Mg2In [#189]
functional: r²SCAN
lightness (L*): 92
CIE a*: 0.00
b* value: -1
CIE 1976 a,b chroma: 1

PrOs4B4 [P42/n]
functional: r²SCAN
lightness (L*): 75
CIE a*: 0.00
b* value: 1
CIE 1976 a,b chroma: 1

Ta2WFe [#225]
functional: r²SCAN
lightness (L*): 84
CIE a*: -2
b* value: 5
CIE 1976 a,b chroma: 5

FeNi [#59]
functional: r²SCAN
lightness (L*): 82
CIE a*: 1
b* value: 0.00
CIE 1976 a,b chroma: 1

CaLa2Pt4Ge3 [#115]
functional: r²SCAN
lightness (L*): 70
CIE a*: 5
b* value: -3
CIE 1976 a,b chroma: 5

SrSc2In9 [#123]
functional: r²SCAN
lightness (L*): 87
CIE a*: 0.00
b* value: 6
CIE 1976 a,b chroma: 6

Pd5Cu2Te [#139]
functional: r²SCAN
lightness (L*): 81
CIE a*: 1
b* value: 4
CIE 1976 a,b chroma: 4

Nb2Cr3Si [#194]
functional: r²SCAN
lightness (L*): 82
CIE a*: 0.00
b* value: 1
CIE 1976 a,b chroma: 1